Simulation summary

Calculations on gaseous LiBr (name: lithium bromide) with ωB97X-D3(BJ) yield a R_Li–Br of 2.170 Å.